At the r²SCAN+rVV10 level, PdC10N2H10Cl2 [#2] shows a gap slope with pressure of -0.4 meV/GPa, a calculated gap slope with log volume of 0.01 eV, a calculated least direct gap slope with log volume of -0.10 eV and a hydrostatic bulk modulus of 12.7 GPa. At the r²SCAN level, PdSrSi2 [#63] shows a volume of 20.1 Å³/atom. At the r²SCAN level, Ga4Au3PtSr2 [#115] shows a states at the Fermi level of 0.45 per eV per atom. According to r²SCAN, ZnFe3 [#65] has a states at the Fermi level of 0.36 per eV per atom. According to r²SCAN+rVV10, Ba(OH)2·3H2O [#62] has a shear modulus of 17.1 GPa, a Young's modulus of 44.5 GPa, a Poisson ratio of 0.30, a density of 3.02 g/cm³, a hydrostatic bulk modulus of 37.8 GPa and a universal anisotropy index of 0.30. At the r²SCAN+U shifted to the HSE06 gap level, CaNiC2O6 [#148] shows a refractive index at 589 nm (across c) of 1.80 and a refractive index at 589 nm (along c) of 1.59. At the r²SCAN level, ReAgF6 [#148] shows a site moments (Re) of 0.91 μB. According to r²SCAN, Pd3MoV [#12] has an energy of formation of -0.12 eV/atom. According to r²SCAN, InPd3La2Ge4 [#115] has an electrons per atom (filled shells, La 5d) of 2.1, a band centre from the Fermi level (filled shells, La 5d) of -2.60 eV, an electrons per atom (filled shells, La 4f) of 0.2, a band centre from the Fermi level (filled shells, La 4f) of -1.76 eV, an electrons per atom (filled shells, Pd 4d) of 9.2 and a band centre from the Fermi level (filled shells, Pd 4d) of -3.61 eV. At the r²SCAN level, AuAg5Ca6 [#65] shows a states at the Fermi level of 0.80 per eV per atom. At the r²SCAN level, Ca5PdPt2 [I4/mcm] shows an electrons outside the atoms per formula unit of 0.03. According to r²SCAN, Al3RuY3Si2 [#189] has a shear modulus of 73.8 GPa, a Young's modulus of 178 GPa, a Poisson ratio of 0.20, a density of 4.80 g/cm³, a hydrostatic bulk modulus of 99.0 GPa and a universal anisotropy index of 0.38.